First-principles data

As measured, SnO2 (P42/mnm) has a band gap of 3.6 eV (n-type). We ran rev-vdW-DF2 on Pd substituting for Sn in rutile tin(IV) oxide (dopant: Pd, 12.5%) and found that its theoretical maximum gap around the Fermi energy is 1.009 eV and its theoretical HOMO-LUMO energy gap ΔEHL is 1.009 eV. We ran HSE06 on Ru2Ir2Co [R3m] and found that its density of electronic states g(E) within roughly 0.2 eV on either side of the Fermi level is 0.683 states/eV per atom, its spin polarisation of the electronic states near the Fermi level is -2.70 % and its largest local magnetic moment (spin contribution) is 2.215 Bohr magnetons. When Ag1 B1 S2 [No. 15] is calculated with HSE06 (remark: doubtful: it relaxed to a cell whose proportions differ from the given one's by over 8%), the formation enthalpy is -0.35 eV per atom. When neutral antisite Ga on the In sublattice (site 1 of 7) in As5 Ga1 In7 Sb3 [No. 160] (48-atom supercell) is calculated with HSE06, the theoretical HOMO-LUMO energy gap ΔEHL is 0.061 eV. We ran r2SCAN+SOC on the (001) face of Al3 Pt2 Sr2 [No. 12] (thickness t = 6.5 Å) (remark: doubtful) and found that its density of electronic states g(E) within roughly 0.2 eV on either side of the Fermi level is 0.716 states/eV per atom. We ran PET-OMAD-S (machine-learned potential) on C1 Si1 Zr3 [No. 63] and found that its Hill shear modulus is 82.03 GPa, its VRH Young's modulus is 205.1 GPa and its Poisson's ratio (Hill) is 0.250. When Cl2 F4 Rb2 W1 [No. 12] is calculated with r2SCAN, the lattice parameter a is 12.12 angstrom, the lattice constant b is 6.276 angstrom, the lattice constant c is 5.068 angstrom, the crystal density is 4.326 g/cm^3, the average nearest-neighbor distance is 2.267 angstrom and the angle β between the conventional lattice vectors a and c is 92.65 degrees. We ran HSE06 on Ga substituting for Co in Ba2 Co1 N1 Zn1 [No. 123] (1-in-6 replacement) and found that its density of electronic states g(E) within roughly 0.4 eV on either side of the Fermi level is 0.505 states/eV per atom. When a neutral vacant S site (site 3 of 4) in Hf2 S8 Ta1 Zr1 [No. 10] (24-atom supercell) is calculated with rev-vdW-DF2, the density of electronic states g(E) within roughly 0.4 eV on either side of the Fermi level is 0.460 states/eV per atom. We ran HSEsol on Hf1 O4 V1 [No. 109] and found that its largest local magnetic moment (spin contribution) is 0.984 Bohr magnetons. We ran PBEsol on the (110) face of Hg1 Ti1 [No. 123] (thickness t = 12.7 Å) (remark: doubtful) and found that its density of electronic states g(E) within roughly 0.2 eV on either side of the Fermi level is 0.922 states/eV per atom, its spin polarisation of the electronic states near the Fermi level is -6.88 % and its largest local magnetic moment (spin contribution) is 1.047 Bohr magnetons. When the (10-11) face of ilmenite-type magnesium metagermanate (thickness t = 16.4 Å) is calculated with TASK, the ionization potential is 6.04 eV. When the (010) face of P1 Sc1 Zr2 [No. 63] (thickness t = 10.4 Å) is calculated with r2SCAN, the E_surf is 1.55 J/m^2. We ran r2SCAN on the (100) face of Ca1 Ge2 Mn1 Pd1 [No. 119] (thickness t = 4.1 Å) and found that its density of electronic states g(E) within roughly 0.2 eV on either side of the Fermi level is 0.482 states/eV per atom and its largest local magnetic moment (spin contribution) is 4.208 Bohr magnetons. We ran HISS on the (010) face of Co6 Ga5 Hf1 [No. 65] (thickness t = 18.3 Å) and found that its density of electronic states g(E) within roughly 0.2 eV on either side of the Fermi level is 0.225 states/eV per atom, its spin polarisation of the electronic states near the Fermi level is -12.07 % and its largest local magnetic moment (spin contribution) is 1.865 Bohr magnetons. We ran EAM (force field) on Co8 Ni4 Pd1 Pt1 [No. 6] and found that its volume per atom is 11.7 Å³/atom. We ran vdW-DF2 on the (100) face of N1 Ni2 Si2 Sr1 [No. 139] (thickness t = 9.5 Å) (remark: doubtful: it includes the strain energy of another functional's geometry) and found that its E_surf is 1.17 J/m^2. When the (010) surface of InGa4As5 [Cm] (4.1 Å film) is calculated with HSE06, the average nearest-neighbor distance is 2.421 angstrom, the slab thickness d between the centres of the outermost atoms is 2.703 angstrom and the shortest interatomic distance d_min is 2.396 angstrom. When a neutral Mg-on-In antisite (next to 12 In) in MgIn7 [Fm-3m] (32-atom cell, Mg-rich) is calculated with PBEsol, the ΔEf is -0.33 eV. When a neutral N interstitial in Ti2AlC [R-3m] (28-atom cell) is calculated with PBEsol, the density of electronic states g(E) within roughly 0.4 eV on either side of the Fermi level is 0.472 states/eV per atom. We ran PET-OMat-S (machine-learned potential) on Ir substituting for Co in ZrCo4Au [F-43m] (1 in 16) and found that its substitutional energy is -0.16 eV. We ran PBEsol on Ag1 Mg3 Y3 Zn2 [No. 189] (remark: without LO-TO splitting) and found that its highest-frequency Γ mode without LO–TO splitting is 259 cm^-1. When a neutral Se vacancy (site 2 of 3) in Y6ZnSe5 [C2/m] (36-atom cell, from the pure elements) is calculated with MACE-MPA-0 (machine-learned potential), the ΔEf is 4.09 eV. We ran LDA on a (100)-oriented film of Cu1 O6 Rh1 Sr2 (around 10 angstroms thick, outermost oxygen swapped out for sulfur) and found that its density of electronic states g(E) within roughly 0.2 eV on either side of the Fermi level is 0.627 states/eV per atom, its spin polarisation of the electronic states near the Fermi level is -22.50 % and its largest local magnetic moment (spin contribution) is 0.819 Bohr magnetons. When the (110) face of In5 Sr1 Y4 [No. 123] (thickness t = 8.0 Å) is calculated with HSE06, the density of electronic states g(E) within roughly 0.2 eV on either side of the Fermi level is 0.665 states/eV per atom. We ran LDA on a two-dimensional (2D) nanosheet of Mo1 S4 W1 [No. 35] (1 layer thick) and found that its CBM depth below vacuum is 4.35 eV. We ran LDA on Cr1 Nb1 Os12 W2 [No. 156] and found that its density of electronic states g(E) within roughly 0.4 eV on either side of the Fermi level is 0.860 states/eV per atom. We ran HSE06 on the (11-20) face of Au1 Co1 O2 [No. 166] (thickness t = 7.2 Å) and found that its total magnetic moment per atom is 0.40 μ_B/atom. When La2CoIn [Cmcm] is calculated with PET-OMat-S (machine-learned potential), the volume per atom is 27.5 Å³/atom. When Co7 Pd3 [No. 187] is calculated with BEEF-vdW, the net spin magnetization integrated over the cell is 38.95 Bohr magnetons and the largest local magnetic moment (spin contribution) is 1.908 Bohr magnetons. We ran r2SCAN on a neutral F vacancy in Rb2CaNiF6 [Fm-3m] (30-atom cell) and found that its net spin magnetization integrated over the cell is 5 Bohr magnetons and its largest local magnetic moment (spin contribution) is 1.763 Bohr magnetons. When Mn1 Sb2 Zr5 [No. 140] is calculated with SevenNet-0 (machine-learned potential), the second-order elastic constant C44 is 23.50 GPa, the Poisson's ratio (Hill) is 0.362, the vL (polycrystal) is 4.372 km s⁻¹, the polycrystalline shear wave velocity is 2.032 km s⁻¹ and the θD from the mean sound velocity is 245.6 K.